DFT results

r2SCAN with semicore states predicts that a Ga atom (bonded to 4 O at 1.82 to 1.95 Å) in InGaZnO4 (amorphous, low density, 4.75 g/cm³) (defect-free, quenched sample 6) (remark: such values missed their lab check; a learned potential made the glass) has a quadrupole coupling C_Q of ⁷¹Ga of -25.1 MHz.

r2SCAN+rVV10 predicts that a Mo atom (in MoO2; bonded to 2 O, and to 3 O of the surface) of the adsorbed product of the step MoO2Cl* → MoO2* + Cl* (earlier: MoO2Cl2 dissociates at its bond to Cl) on bare w-ZnO(10-10) (coverage 0.75 per nm²) (remark: the product may have lower forms) has a bond length Mo-O of 1.78 Å, a shortest bond length Mo-O (to the surface) of 1.68 Å, a longest bond length Mo-O (to the surface) of 2.21 Å and a height above the adsorbate-free surface's top heavy atom of 1.4 Å.

scalar-relativistic MP2 gives an isolated system of one neutral tellurium atom and one neutral lanthanum atom (lowest electronic state found, spin-unrestricted) (remark: unlike r2SCAN's) a net number of unpaired spins (0.8 Å apart) of 1, a net number of unpaired spins (0.9 Å apart) of 7 and a net number of unpaired spins (1.3 Å apart) of 1.

DD-r2SCAN gives a C-for-As substitution (CAs) in c-BAs (in its lowest form at each charge) (remark: not checked against measurements) an isotropic principal value of the elastic dipole (positive if it expands the crystal) (charge -1, Fermi level at the valence band top) of -15.2 eV.

PBEsol+SOC + Landauer transport predicts that the asymmetric 22.6° grain boundary (13 -11 3)/(7 13 -9) (Σ13) in fcc Ir (remark: the same calculation in r2SCAN missed its lab check) has a specific resistance of 0.586 fΩ m², a mean electron reflection probability (incident from the (13 -11 3) grain) of 53.1 %, a mean electron reflection probability (incident from the (7 13 -9) grain) of 52.1 % and a Landauer conductance per area of 0.8980 ×10¹⁵ S/m².

B2GP-PLYP-D3(BJ)//ωB97X-D3(BJ) predicts that gaseous CoCp(N2) (name: (cyclopentadienyl)(dinitrogen)cobalt) (remark: not checked against measurements; spin-contaminated; not a one-electron transition, so may not be a spectrum's first strong band) has an anion vertical detachment energy of 1.29 eV.

RPBE + transition-state theory with r2SCAN vibrations predicts that rhodium-on-silicon-site plus silicon monovacancy pair in RhSi [Pnma] (remark: the same calculation in r2SCAN missed its lab check on diffusion in compounds; a lower path may exist) has a log10 of the defect's own diffusion coefficient in cm²/s at 300 °C (along c) of -14.6.

PBE0-D3(BJ)//ωB97X-D3(BJ) predicts that the gas-phase dissociation SiFBrI → SiFBr + I (remark: not checked against measurements) has a bond dissociation energy at 0 K of 1.55 eV.

CCSD(T)//ωB97X-D3(BJ) predicts that electron-impact ion-pair formation from gas-phase ZnHI giving ZnH⁺ and I⁻ (remark: not checked against measurements) has a thermochemical threshold energy at 0 K of 8.32 eV.

PBEsol (partly with r2SCAN force constants) + T-matrix and Boltzmann transport gives Al on In's site in bixbyite In2O3 [Ia-3] (S6-symmetric In site, neutral, 1e20 defects/cm³) (remark: the same calculation in r2SCAN missed its lab check) a mean phonon-defect scattering rate from the force-constant change alone (0.5 THz) of 0.0050 ns⁻¹, a mean phonon-defect scattering rate from the force-constant change alone (1 THz) of 0.073 ns⁻¹, a mean phonon-defect scattering rate from the force-constant change alone (1.5 THz) of 0.38 ns⁻¹, a mean phonon-defect scattering rate from the force-constant change alone (2 THz) of 1.5 ns⁻¹, a mean phonon-defect scattering rate from the force-constant change alone (3 THz) of 15 ns⁻¹ and a mean phonon-defect scattering rate from the force-constant change alone (4 THz) of 12 ns⁻¹.

rev-vdW-DF2 gives the reaction Ni(iPr-amd)2* → Ni(CH3CH(CH3)NC(CH3)NC(CH3)CH3)(iPr-amd)* + H* on Al/Ni-terminated NiAl(110) precovered with 2.4 CH3 per nm² (1.64 nm² cell, iPr-amd: N,N'-diisopropylacetamidinate) (remark: this method missed its lab check on clean surfaces' barriers; the surface itself rearranges; the clean surface was searched harder than the layer) an energy of the transition state less that on the clean surface, both relative to the gas of -0.21 eV.

rev-vdW-DF2 gives an ordered monolayer of the thiol C10H5F17S (R-SH → RS* + H*, R = 1H,1H,2H,2H-perfluorodecyl, H* on a surface anion) on unfunctionalized Cu2O(111) (3.23 molecules per nm², 1 per cell) (remark: not checked against measurements; a non-stoichiometric surface may be more stable; includes a rearrangement of the surface) a reaction energy per molecule (from the uncoated surface and the gas, negative if favourable) of -2.41 eV and a reaction energy per area (from the uncoated surface and the gas, negative if favourable) of -7.8 eV/nm².

transition-state theory on rev-vdW-DF2//r2SCAN+rVV10 predicts that the reaction [C2H3O2]* + RuCp2 → C5H5* + [C2H3O2]Ru(C5H5)* (RuCp2 = bis(cyclopentadienyl)ruthenium) at a full inhibitor layer of acetic acid (bound by AcOH → C2H3O2* + ½ H2; 5.6 per nm²) on clean TiN (100) facet (1.78 nm² cell, gas at 10 Pa) (remark: not checked against measurements; from a constrained structure, not a true saddle; the final products' energy is unknown; with estimated vibrations) has a log10 of the net rate per site in s⁻¹, ignoring competing reactions (150 °C) of -44.0, a log10 of the net rate per site in s⁻¹, ignoring competing reactions (250 °C) of -35.5 and a log10 of the net rate per site in s⁻¹, ignoring competing reactions (350 °C) of -29.7.

r2SCAN on r2SCAN+rVV10 geometries predicts that intact adsorbed SiH3(NiPr2) on amorphous Al2O3 with 7.2 F per nm² (coverage 0.90 per nm²) (remark: one small patch, and a learned potential made the glass; the surface is metastable, as it has a lower form; a bond of the surface opens) has a shift of the vacuum level by the adsorbate (relative to the adsorbate-free surface) of -1.51 eV.

r2SCAN+rVV10 gives Cu(100) with one in four surface atoms substituted by Pb (remark: the added element's arrangement is assumed) a work function of 4.18 eV.

rev-vdW-DF2 predicts that the reaction Co(iPr-amd)* → Co(CH3CH(CH2)NC(CH3)NCH(CH3)CH3)* + H* on Co(0001) (iPr-amd: N,N'-diisopropylacetamidinate) (remark: this method puts whole depositions too far uphill) has a reaction energy (each species adsorbed separately) of -0.11 eV.